[r2SCAN] glassy InGaZnO4, In atom (bonded to 6 O and 1 H; to 6 O without the defect; 2.08 Å from the defect) at an O vacancy holding one H (charge -1; as H on metal; the missing O was bonded to 2 In, 1 Ga and 1 Zn; nearest metals In at 1.6 Å, In at 2.0 Å, Zn at 2.2 Å, Ga at 3.3 Å and Ga at 3.4 Å) (remark: such values missed their lab check, which had only other elements; a learned potential made the glass; metals trap two of the electrons, and in HSE06 such forms are almost never as stable as charge +1): indium-115 quadrupolar coupling C_Q = -145 MHz, asymmetry parameter of the nuclear quadrupole interaction = 0.79